First-principles data

| crystal | space group | system | method | remark | ΔEf [eV] |
|---|---|---|---|---|---|
| hexagonal titanium tungsten niobium selenide TiW₂NbSe₈ | #187 | neutral Ti-on-W antisite defect, 36-atom simulation cell, with respect to the elemental phases | LDA | doubtful: it includes the strain energy of another functional's geometry | -0.92 |
| orthorhombic titanium nitride Ti₄N | #65 | neutral interstitial N, in the titanium-rich limit, using a cell of 30 atoms | LDA | doubtful: it includes the strain energy of another functional's geometry | -0.62 |
| Pd4AuZn5 | P4/mmm | neutral Zn-on-Au antisite, 40-atom cell, from the pure elements | r²SCAN+rVV10 | doubtful: it includes the strain energy of another functional's geometry | 0.35 |
| rock-salt YSe | #225 | neutral H interstitial, in the selenium-rich limit, using a cell of 32 atoms | PBEsol | - | -0.08 |
| Ta3W2Mo | Cmmm | neutral Ta-on-W antisite (site 2 of 3), 36-atom cell, from the pure elements | r²SCAN+SOC | doubtful: it includes the strain energy of another functional's geometry | 0.32 |
| trigonal SnGe₅Se₅Te | #156 | neutral Ge-on-Te antisite defect, 48-atom simulation cell, with respect to the elemental phases | optPBE-vdW | doubtful: it includes the strain energy of another functional's geometry | 0.83 |
| rhombohedral Sr-Ir-Cu-Zn compound SrIrCuZn | #160 | neutral Cu-on-Zn antisite defect, 32-atom simulation cell, with respect to the elemental phases | MACE-MPA-0 (machine-learned potential) | - | 0.53 |
| monoclinic W₃Si₅C₈ | #6 | neutral missing C atom (site 6 of 8), 64-atom simulation cell, with respect to the elemental phases | PET-OMAD-S (machine-learned potential) | - | 2.18 |
| Nb2Ru | I4/mmm | neutral N interstitial, 27-atom cell, Ru-rich | PBEsol | - | -1.50 |
| hexagonal Rh₆BSn₄ | #194 | neutral missing Rh atom, 44-atom simulation cell, with respect to the elemental phases | PBEsol | - | 1.42 |
| hexagonal silver iodide AgI | #186 | neutral missing I atom (site 2 of 2), in the iodine-rich limit, using a cell of 32 atoms | LDA | doubtful: it includes the strain energy of another functional's geometry | 3.41 |
| trigonal Cd₃Zn₃SSe₅ | #156 | neutral missing Cd atom (site 3 of 3), 36-atom simulation cell, with respect to the elemental phases | LDA | doubtful: it includes the strain energy of another functional's geometry | 3.42 |
| cubic V-Ir-Al compound V₆IrAl | #200 | neutral missing vanadium atom, 32-atom simulation cell, with respect to the elemental phases | MS-PBEl | doubtful: it includes the strain energy of another functional's geometry | 3.12 |
| Ga2Al6As5Sb3 | Cm | neutral Ga vacancy (next to 2 As and 2 Sb), 32-atom cell, from the pure elements | PBEsol | doubtful | 2.44 |
| trigonal In₃Ga₃N₄As₂ | #156 | neutral missing In atom (site 2 of 3), 36-atom simulation cell, with respect to the elemental phases | r²SCAN | - | 1.09 |
| Rb2GeCl4Br2 | I4/mmm | neutral Cl vacancy, 36-atom cell, from the pure elements | HSE06 | doubtful: it includes the strain energy of another functional's geometry | 1.68 |
| rhombohedral Ba₃SeO₆ | #148 | neutral missing Ba atom (9-fold site), 30-atom simulation cell, with respect to the elemental phases | PBEsol | - | 8.12 |
| monoclinic Sc₆Sb₂As₃Te | #12 | neutral Te-on-As antisite defect (site 1 of 2), 36-atom simulation cell, with respect to the elemental phases | vdW-DF2 | doubtful: it includes the strain energy of another functional's geometry | 1.09 |
| cubic Fe-Co compound Fe₁₅Co | #221 | neutral missing Fe atom (site 4 of 4), in the iron-rich limit, using a cell of 32 atoms | PBEsol | - | 2.48 |
| tetragonal W-Co-Ni compound WCoNi₂ | #119 | neutral Ni-on-W antisite defect, 32-atom simulation cell, with respect to the elemental phases | SevenNet-0 (machine-learned potential) | - | 0.72 |
| tetragonal Ca-Y-In compound CaY₂In₉ | #123 | neutral O interstitial, 24-atom simulation cell, with respect to the elemental phases | MACE-MPA-0 (machine-learned potential) | - | -2.91 |
| tetragonal Ta-Ir-Al compound TaIr₃Al₂ | #123 | neutral missing Ir atom (13-fold site), 24-atom simulation cell, with respect to the elemental phases | LDA | doubtful: it includes the strain energy of another functional's geometry | 3.23 |
| orthorhombic tungsten titanium molybdenum telluride W₂TiMoTe₈ | #25 | neutral missing W atom (site 1 of 2), 24-atom simulation cell, with respect to the elemental phases | rVV10 | - | 1.96 |
| trigonal Ga₂AlPAs₂ | #156 | neutral missing Ga atom (site 1 of 4), 48-atom simulation cell, with respect to the elemental phases | r²SCAN | doubtful | 3.80 |
| tetragonal Y-Ta-Pt compound Y₃TaPt₁₂ | #123 | neutral missing Y atom (site 1 of 2), 32-atom simulation cell, with respect to the elemental phases | HSE06 | doubtful: it includes the strain energy of another functional's geometry | 6.54 |
| tetragonal magnesium cadmium zinc selenide MgCdZn₆Se₈ | #115 | neutral missing Se atom (next to 1 Cd and 3 Zn), 32-atom simulation cell, with respect to the elemental phases | MACE-MPA-0 (machine-learned potential) | - | 3.06 |
| triclinic Y₅CS₅ | #2 | neutral missing Y atom (site 3 of 3), 33-atom simulation cell, with respect to the elemental phases | HSE06 | doubtful: it includes the strain energy of another functional's geometry | 3.99 |
| tetragonal K₅AuO₂Te | #123 | neutral Te-on-Au antisite defect, 36-atom simulation cell, with respect to the elemental phases | r²SCAN | - | 0.02 |
| PtNi2Ga | I-4m2 | neutral Pt-on-Ni antisite (site 2 of 2), 32-atom cell, from the pure elements | HSE06 | doubtful: it includes the strain energy of another functional's geometry | 0.08 |
| tetragonal Pd-Au-In compound PdAuIn₄ | #123 | neutral Pd-on-Au antisite defect, 24-atom simulation cell, with respect to the elemental phases | HSE06 | doubtful: it includes the strain energy of another functional's geometry | -0.86 |
| Ga8Te3Se3S2 | Cm | neutral Ga vacancy (site 8 of 8), 32-atom cell, from the pure elements | r²SCAN+D3(BJ) | doubtful: it includes the strain energy of another functional's geometry | 2.58 |
| rhombohedral Ga₇AlP₄As₄ | #160 | neutral Ga-on-P antisite defect (site 4 of 4), 48-atom simulation cell, with respect to the elemental phases | HSE06 | doubtful: it includes the strain energy of another functional's geometry | 2.97 |